First-principles data

r2SCAN gives Rh3Zn2In2 (C2/m) a volume-normalised absorption cross-section of a small spherical particle in water over 400–700 nm of 21 μm²/μm³ and a volume-normalised absorption cross-section of a small spherical particle in water over 700–1350 nm of 6.6 μm²/μm³.

r2SCAN gives Mg6CuGa (I4/mmm) a volume-normalised absorption cross-section of a small spherical particle in water over 400–700 nm of 6.0 μm²/μm³ and a volume-normalised absorption cross-section of a small spherical particle in water over 700–1350 nm of 1.7 μm²/μm³.

r2SCAN gives SrIrPdGaSn (P4/nmm) a volume-normalised absorption cross-section of a small spherical particle in water over 400–700 nm of 26 μm²/μm³ and a volume-normalised absorption cross-section of a small spherical particle in water over 700–1350 nm of 6.6 μm²/μm³.

r2SCAN predicts that SrPt2Sb2 (I4/mmm) has a volume-normalised absorption cross-section of a small spherical particle in water over 400–700 nm of 21 μm²/μm³ and a volume-normalised absorption cross-section of a small spherical particle in water over 700–1350 nm of 7.9 μm²/μm³.

r2SCAN gives Y2AuZn4Al3 (P-4m2) a volume-normalised absorption cross-section of a small spherical particle in water over 400–700 nm of 15 μm²/μm³ and a volume-normalised absorption cross-section of a small spherical particle in water over 700–1350 nm of 6.4 μm²/μm³.

r2SCAN predicts that Sr2Pd2Al (C2/c) has a volume-normalised absorption cross-section of a small spherical particle in water over 400–700 nm of 33 μm²/μm³ and a volume-normalised absorption cross-section of a small spherical particle in water over 700–1350 nm of 4.7 μm²/μm³.

r2SCAN gives Ta4VW5 (P4/mmm) a volume-normalised absorption cross-section of a small spherical particle in water over 400–700 nm of 13 μm²/μm³ and a volume-normalised absorption cross-section of a small spherical particle in water over 700–1350 nm of 4.8 μm²/μm³.

r2SCAN gives Ta6Nb5W (Immm) a volume-normalised absorption cross-section of a small spherical particle in water over 400–700 nm of 15 μm²/μm³ and a volume-normalised absorption cross-section of a small spherical particle in water over 700–1350 nm of 4.8 μm²/μm³.

r2SCAN predicts that YIrH3 (Cmcm) has a volume-normalised absorption cross-section of a small spherical particle in water over 400–700 nm of 17 μm²/μm³ and a volume-normalised absorption cross-section of a small spherical particle in water over 700–1350 nm of 1.4 μm²/μm³.

r2SCAN predicts that SrCu4F12 (Im-3) has a volume-normalised absorption cross-section of a small spherical particle in water over 400–700 nm of 22 μm²/μm³ and a volume-normalised absorption cross-section of a small spherical particle in water over 700–1350 nm of 21 μm²/μm³.

r2SCAN predicts that Zr3AgZn2 (P4/mmm) has a volume-normalised absorption cross-section of a small spherical particle in water over 400–700 nm of 17 μm²/μm³ and a volume-normalised absorption cross-section of a small spherical particle in water over 700–1350 nm of 4.9 μm²/μm³.

r2SCAN predicts that Hf4AlGe7 (I-4m2) has a volume-normalised absorption cross-section of a small spherical particle in water over 400–700 nm of 9.7 μm²/μm³ and a volume-normalised absorption cross-section of a small spherical particle in water over 700–1350 nm of 3.2 μm²/μm³.